- gas-phase reaction BH2N(C(CH3)(NCH3))(CH3) → BH2N(C(CH3)(N))(CH3) + CH3: a collision-limit estimate on ωB97M(2)//PBE0-D3(BJ) with Lindemann falloff (remark: not checked against measurements) log10 of the upper-bound first-order rate constant (s⁻¹) at 300 °C under 100 Pa of N2 -10.5
- gas-phase reaction CH2CNCCH → CH2CN + CHC: a collision-limit estimate on ωB97M-V//PBE0-D3(BJ) with Lindemann falloff (remark: not checked against measurements; unsure, as CCSD(T) disagrees) log10 of the upper-bound first-order rate constant (s⁻¹) at 300 °C under 100 Pa of N2 -15.4
- gas-phase reaction Co(Me-amd)2 → CoH(Me-amd) + CH3NC(CH3)NCH2, Me-amd: N,N'-dimethylacetamidinate: transition-state theory on ωB97M-V with Lindemann falloff (remark: this method missed its lab check on main-group rates; the saddle lies below the separated products; a ground state's spin is unsure; a bond opens before this saddle, over an unknown barrier) log10 of the upper-bound first-order rate constant (s⁻¹) at 300 °C under 100 Pa of N2 -3.3